Ag3ZnIn2 (P4/mmm); DFT (PBEsol); mean density of states in a window of roughly ±0.2 eV centred on E_F 0.280 states/eV per atom; Drude plasma energy ħω_p averaged over directions 7.773 eV; Drude ħω_p (ab-plane component) 8.114 eV; intraband plasma frequency ω_p (E ∥ c) 7.041 eV; ρ_0λ averaged over transport directions 10.43 10⁻¹⁶ Ω m²; ρλ figure of merit for basal-plane transport 9.778 10⁻¹⁶ Ω m²